Calculations on an I atom (bonded to Hf; one of 2 alike) of intact adsorbed HfI4 on clean Si-Co-Si trilayer-terminated CoSi2(111) (surface concentration Γ = 0.91 nm⁻²) with r2SCAN ΔSCF on r2SCAN+rVV10 geometries (remark: its lab check passed, but had no case like this; at best metastable, as a reacted form is lower) yield a binding energy of the I 3d5/2 photoemission line (zero at the Fermi level, calibrated using one measured line) of 619.28 eV.
With harmonic transition-state theory on RPBE//rev-vdW-DF2, we obtain for Ru(CH2CHCHCH2)(CO)3(a) → Ru(CO)3(a) + CH2CHCHCH2(a) on hydrogen-precovered ruthenium (0001) at 10.1 H nm⁻² (supercell area of 1.59 nm²) (remark: a ligand is bound by another atom than usual; the barrier may be too high, as the path starts above the reactants' lowest state; the search may have missed a lower arrangement of the layer; no saddle was found on the path; may be too fast, as any rise to the separated fragments isn't counted) a lg(k_fwd/s⁻¹) at 200 °C of 7.5, a lg(k_fwd/s⁻¹) at 300 °C of 8.8 and a lg(k_fwd/s⁻¹) at 400 °C of 9.7.
Calculations on the etch reaction CuCl2(s) + CH3SH(g) → CuCl(SCH3)(g) + HCl(g) of bulk solid phase of CuCl2 (C2/m) with r2SCAN+rVV10 yield an overall reaction energy per atom removed of 1.79 eV.
With r2SCAN ΔSCF on r2SCAN+rVV10 geometries, we obtain for a C atom (bonded to 2 H, C and Zn, and to Zr of the surface) of intact adsorbed ZnEt2 on monoclinic ZrO2(-111) hydroxylated to 4.5 bridged OH groups/nm² (surface concentration Γ = 0.75 nm⁻²) (remark: its lab check passed, but had no case like this; a bond of the surface opens) a C 1s binding energy (referenced to the vacuum level of the adsorbate-free surface, calibrated to one measured line) of 288.23 eV.
With r²SCAN, we obtain for Sn incorporated on the Ta sublattice (Sn_Ta) in tantalum disilicide (P6222) (remark: not checked against measurements) a Sn impurity formation energy, referenced to bulk Sn and bulk Ta of 5.82 eV.
With harmonic transition-state theory on r2SCAN+rVV10//rev-vdW-DF2, we obtain for the reaction Ir(hfac)(CO)2* → Ir(CO)2* + hfac* on Ir(111) precovered with 7.4 Si per nm² (1.61 nm² cell, hfac: hexafluoroacetylacetonate) (remark: the same calculation in rev-vdW-DF2 missed its lab check on clean surfaces' barriers; the surface itself rearranges; only an estimate, as no saddle converged; may be too fast, as any rise to the separated fragments isn't counted) a lg(k_fwd/s⁻¹) at 200 °C of -1.4, a lg(k_fwd/s⁻¹) at 300 °C of 1.1 and a lg(k_fwd/s⁻¹) at 400 °C of 2.9.
With PBE0-D3(BJ) on r2SCAN+rVV10 geometries, we obtain for the reaction Si-O + HF → Si-F + H-O of one molecule with one Si-O bond in amorphous La2Si2O7 (mean over 2 typical bonds) (remark: barely checked against measurements; a learned potential made the glass; probably about 0.2 eV too low, to judge by coupled cluster on molecules; the search is unsure in glasses with a metal; many such bonds gave no path; the molecule may have easier ways to react; at some sites the attacked bond doesn't fully break) an E(TS) − E(free molecule) − E(empty glass) of 0.79 eV.
Calculations on the 0/−1 couple of [VCl5(H2O)] in water with ωB97M-V/C-PCM//B3LYP-D4 with no outer waters and a literature proton hydration energy (remark: the same calculation in ωB97M-V/SMD missed its lab check) yield a standard potential E° vs. SHE of 3.04 V.
With rev-vdW-DF2, we obtain for the reaction SiH3N(CH3)2* → SiH2N(CH3)2* + H* on Si-terminated IrSi(011) (axes b < a < c) precovered with 3.8 PF3 per nm² (supercell area of 1.57 nm²) (remark: the layer rearranges into a higher form than its reference, and a lower one may exist) a Si-H bond length in the transition state (breaking bond) of 1.59 angstrom, a magnitude of the imaginary frequency at the transition state in the rigid-slab approximation of 155 cm^-1, a net charge on the adsorbate at the saddle point (Bader partitioning) of -0.02 e and a ZPVE correction to the forward barrier height of -0.06 eV.
Calculations on a Se–As defect pair (Se_Si–As_Si) in c-silicon (charge 0, spin 1/2, about C3v symmetry, nucleus: Si with 3 Si at 2.33 to 2.34 Å and 1 Se at 2.41 Å, with the most spin, mean of 3 alike) with DD-PBE0 on HSE06 geometries (remark: probably depends on the cell's size) yield a local spin population from Voronoi analysis of 0.099 electrons.
Calculations on an extra Ni atom in amorphous TiSi2O6 (charge +3, Fermi level at mid-gap, mean over cells' lowest sites) with PBEsol on r2SCAN geometries (remark: not checked against measurements; a learned potential made the glass; the glass settled further in some cells; charge or spin leaves the guest in some cells; an electronic state is unsure) yield a solution energy referenced to bulk Ni of 3.77 eV and an E_sol (ref. free Ni atom) of -1.69 eV.
With r2SCAN on HSE06 geometries, we obtain for a Cu–Ca defect pair (Cu_i–Ca_Al) in α-aluminum oxide (charge +1, spin 1/2, about C1 symmetry, nucleus: O with 4 Al at 1.93 to 2.10 Å and 1 Cu at 2.02 Å, 2.02 Å from the atom with the most spin) a ¹⁷O quadrupole coupling constant of 1.88 MHz and a local spin population from Voronoi analysis of 0.035 electrons.
With HSE06 on r2SCAN geometries, we obtain for an O atom (bonded to 2 In and 1 Ga; 3.01 Å from the defect) at interstitial H (charge -1; as H on metal; nearest metals Ga at 1.5 Å, In at 2.0 Å, In at 2.8 Å, Ga at 3.1 Å and In at 3.5 Å) in indium gallium oxide (amorphous, 1 In per 1 Ga) (remark: such values missed their lab check; a learned potential made the glass; usually not the lowest form at this charge) a ¹⁷O quadrupolar coupling constant C_Q of 5.71 MHz.
Calculations on P on Si's site next to Si on Hf's site in HfSiO4 (I41/amd) (charge 0, spin 1/2, about C1 symmetry, nucleus: O with 1 Si at 1.59 Å and 1 Hf at 2.07 Å, 2.33 Å from the atom with the most spin) with r2SCAN on HSE06 geometries yield a ¹⁷O quadrupole coupling constant of -2.62 MHz and a local spin population from Voronoi analysis of 0.030 electrons.
Calculations on sodium chloride (Fm-3m) (tensile loading in the [100] direction, uniaxial stress state) with r²SCAN yield an E_strain at tensile strain ε = 1% of 0.4 meV per atom, an E_strain at tensile strain ε = 2.5% of 2.3 meV per atom, an E_strain at tensile strain ε = 5% of 8.1 meV per atom, an E_strain at tensile strain ε = 7.5% of 16.1 meV per atom, an E_strain at tensile strain ε = 8.1% of 18.3 meV per atom and an E_strain at tensile strain ε = 8.8% of 20.7 meV per atom.
Calculations on interstitial H in amorphous InGaZnO4 of low density (5.53 g/cm³) (168-atom sample no. 4) with HSE06 + transition-state theory with r2SCAN prefactors (remark: a learned potential made the glass; the activation energy is too high, to judge by measurements; corrected for the glass's own relaxation) yield a log10 of the diffusion pre-exponential factor D0 in cm²/s, charge state +1, 100 to 400 °C of -1.3.
With HSE06-D3(BJ)//r2SCAN+rVV10, we obtain for the etch step (*Ge)GeCl3 + *Si-Cl → *Ge-*Si + GeCl4(g), where the two that stay were already bonded before the step (GeCl4 leaving, with a neighbour's Cl; once the site has reacted with 2 HCl) on (100) surface of Si0.5Ge0.5 in the 2×1 reconstruction with one Cl at each end of every dimer (Ge site with initial bond lengths Ge–Cl 2.15, 2.15, 2.16 Å and Ge–Ge 2.49 Å, 2.49 Å bond cleaved, 1.22 nm² cell) (remark: includes the strain of a crowded layer; its k-points omit Γ, so the gap may be too wide; one random arrangement of the alloy) a theoretical pre-reaction bandgap of the thin slab with surface states of 2.06 eV, a highest occupied orbital energy of the initial slab on the absolute vacuum scale of -6.66 eV and a slab conduction band minimum (CBM) including surface states, relative to vacuum, before reaction of -4.60 eV.
Calculations on vacancy-mediated migration of Rh in tantalum carbide (Fm-3m) (substitutional on the C site, paired with V_C) with optB86b-vdW on r2SCAN geometries (remark: not checked against measurements; activation energies built on it missed their lab check) yield a migration barrier in all three dimensions of 3.03 eV and a highest saddle-point energy for solute jumps, relative to the most stable solute–vacancy pair of 2.21 eV.
With r²SCAN, we obtain for Ni incorporated on the Ga sublattice (Ni_Ga) in zinc-blende gallium phosphide (F-43m) (net magnetization 2 μB (q = -1), 1 μB (q = -2)) (remark: such barriers missed their lab check, and real ones can be far lower) a Marcus activation energy for electron capture by the defect in charge state -1 of 0.21 eV and a ΔEb for h⁺ capture (Marcus), initial charge state -2 of 2.16 eV.
With LAK on r2SCAN geometries, we obtain for an O atom (bonded to 1 In and 2 Ga at 1.81 to 2.17 Å) in amorphous In-Ga-Zn oxide (In:Ga:Zn = 3:1:1) (defect-free, quenched sample 7) (remark: such values missed their lab check; a learned potential made the glass) a ¹⁷O quadrupolar coupling constant C_Q of 4.45 MHz.
Calculations on a metal-ferroelectric-metal stack of (111)-oriented Pca2_1 Hf0.5Zr0.5O2 and Rh(111) electrodes at zero bias (6 cation planes thick, ordered alloy, fcc Rh strained to fit the film, abrupt single-domain model, polarization counted from cubic fluorite, with 1/2 O removed and 1/2 N added for each outermost cation at its top interface, polarized away from the top interface, planes counted from the interface that the polarization points away from) with r2SCAN+rVV10 (remark: not checked against measurements) yield a mean Bader charge per cation in cation plane 1 of 2.56 e, a mean Bader charge per cation in cation plane 2 of 2.67 e, a mean Bader charge per cation in cation plane 3 of 2.67 e, a mean Bader charge per cation in cation plane 4 of 2.67 e, a mean Bader charge per cation in cation plane 5 of 2.67 e and a mean Bader charge per cation in cation plane 6 of 2.54 e.
With r²SCAN, we obtain for interstitial B at the coincidence interface of Si-terminated NiSi2(111) with O-terminated α-quartz SiO2(0001) (most stable interstitial site, 0.88 nm² per solute atom, 7:4 coincidence of surface unit cells, 19.1° in-plane rotation, strain in SiO2 of 2.4% and 2.4%) (remark: not checked against measurements; an idealized interface, with no sites tried inside the SiO2; the partner has distorted; may depend strongly on the coverage) an E_seg relative to a bulk NiSi2 interstitial site (negative = bound) of -3.02 eV.
Calculations on HCl/Cl-covered γ-TiAl(110) (Al-terminated, 11.0 Cl/nm²) (supercell area of 1.37 nm²) with rev-vdW-DF2 (remark: this method missed its lab check on clean surfaces; the surface itself rearranges; the layer rearranges into a lower form than its reference; may include a further rebuilding of the surface; the layer is metastable) yield an adsorption energy ΔE_ads (exothermic negative) of -0.18 eV and a shift in adsorption energy vs. the clean surface (positive if weaker) of 0.07 eV.
With optB86b-vdW on r2SCAN geometries, we obtain for Ca migration by the vacancy mechanism in RuAl (Pm-3m) (on Ru's site, paired with a vacancy of Ru, rich limits set by the pure elements or spontaneous vacancies, ignoring other compounds) (remark: the same calculation in r2SCAN missed its lab check; an upper bound; diffusion in real samples may be far faster) a Q with thermal equilibrium vacancies (Ru-rich limit) of 3.53 eV and a Q with thermal equilibrium vacancies (Al-rich limit) of 2.27 eV.
Calculations on a 6-atom Au cluster on hydroxylated monoclinic HfO2(-111), with 2.3 terminal OH and 2.3 bridging OH per nm² (lowest-energy geometry found, no chemical reaction with the support) with r2SCAN+rVV10 (remark: this method missed its lab check; rests on an intact structure that is metastable against reacting with the surface; the flat form isn't level) yield an Eb = [n E_adatom/slab − E_cluster/slab − (n − 1) E_slab]/n of 1.42 eV, a single-atom removal energy, referenced to an isolated adatom on the surface of 2.01 eV, an energy per metal atom referenced to the bulk phase of the metal of 1.11 eV, an Eb/n relative to isolated gas-phase atoms (positive = bound) of 2.70 eV, a fragmentation energy into adsorbed clusters of 4 and 2 atoms of 0.35 eV and a fragmentation energy into adsorbed clusters of 3 and 3 atoms of 2.15 eV.
With LC-ωPBE-D3(BJ)/SMD//B3LYP-D4, we obtain for the aqueous cleavage of the Si-O bond of SiF3-OSi(OH)3 (a cluster model of SiO2) by H2O2 (keeping its O-O bond) (3 further explicit waters, etchant at 1 mol/L, associative path) (remark: this method missed its lab check) a maximum Gibbs energy rise from the reactants or any minimum to a later transition state at 25 °C of 59.0 kJ mol⁻¹ and a log10 of the pseudo-first-order Eyring rate constant per bond in s⁻¹ at 25 °C and 1 mol/L etchant of 2.5.
With PBEsol on r2SCAN geometries, we obtain for interstitial Ge in amorphous Ta50C25N25 (relaxed from the largest voids, site-averaged) (remark: the same calculation in r2SCAN missed its lab check; a learned potential made the glass; some hops end in hardly any well; the glass settled further at some sites; single hops understate the barrier to diffusion) a lowest single-hop migration barrier of 2.15 eV and a solution energy at the easiest hop's saddle against bulk Ge of 2.83 eV.
Calculations on the aqueous cleavage of the Si-H bond of Si(SiH3)3-H (a cluster model of silicon) by HF (1 further explicit water, etchant at 1 mol/L, direct path with no adduct) with PBE0-D3(BJ)/SMD//B3LYP-D4 (remark: this method missed its lab check) yield a ΔGRC relative to isolated reactants (T = 25 °C) of 21.4 kJ mol⁻¹, a ΔGTS relative to the free reactants at 25 °C (Si–F formed, Si–H broken, 2 H transferred) of 150.2 kJ mol⁻¹ and a product-complex free energy at 25 °C, referenced to the free reactants of -10.1 kJ mol⁻¹.
Calculations on initially bare β-Si3N4(10-10), after adsorbing 2.3 HBr per nm² (1.32 nm² cell) with rev-vdW-DF2//r2SCAN+rVV10 (remark: a rebuilt layer, which a real surface needn't reach) yield a ΔV_vac relative to the unmodified surface, referenced to the bulk-like potential in the slab interior of -0.48 eV.
With ωB97M-V/SMD//B3LYP-D4, we obtain for the aqueous cleavage of the Si-O bond of SiF-O at a bridgehead of the cage Si(OSiH2O)3SiH (a cluster model of SiO2) by HF with H3O⁺ (3 additional explicit water molecules, 1 M preassociated etchant, associative pathway) (remark: this method missed its lab check) a ΔGRC relative to isolated reactants (T = 25 °C) of 34.2 kJ mol⁻¹, a Gibbs free energy of the first transition state (Si-F bond formation and H transfer) relative to the separated reactants at 25 °C of 66.0 kJ mol⁻¹, a ΔG of the first intermediate (adduct) vs. separated reactants at 25 °C of 55.9 kJ mol⁻¹, a ΔG of the second intermediate vs. separated reactants (adduct, 25 °C) of 46.9 kJ mol⁻¹ and a product-complex free energy at 25 °C, referenced to the free reactants of 10.5 kJ mol⁻¹.
With r2SCAN+rVV10, we obtain for a bilayer of PtSSe (S-Pt-Se from the bottom) on PtS2 sliding from AbC AcB to AbC BaC stacking (sites lettered from the bottom, anions in capitals, strained to a common lattice) (remark: not checked against measurements) an a of 3.565 angstrom, an isotropic in-plane strain imposed on the PtS2 layer of 1.06 %, an in-plane strain of the PtSSe layer (S-Pt-Se from the bottom), biaxial of -1.16 %, a magnitude of the vacuum-level difference across a freestanding PtSSe layer on this lattice of 0.736 V, a change in the electrostatic potential step (top vacuum minus bottom vacuum) of -194.5 mV and an out-of-plane 2D switchable polarisation (magnitude of ΔPz/2) of 0.861 pC/m.
Calculations on a Ga atom (bonded to 5 O at 1.87 to 1.98 Å) (the higher in coupling of 2 such) in non-crystalline Ga2O3 (sample 6, generated by quenching, no defect introduced) with LAK on r2SCAN geometries (remark: such values missed their lab check; a learned potential made the glass) yield a ⁷¹Ga C_Q of 19.0 MHz.